Calculated properties

ordered InSe₀.₅S₀.₅, isolated sheet, bilayer, one layer rotated by 180°, S directly above In by BLYP+D3(BJ) → interlayer binding energy of the bilayer 0.567 J/m2
InSe, isolated sheet, bilayer, parallel stacking, Se above a hollow site by PET-MAD-S 1.6+D3(BJ) (machine-learned potential) → interlayer binding energy of the bilayer 0.293 J/m2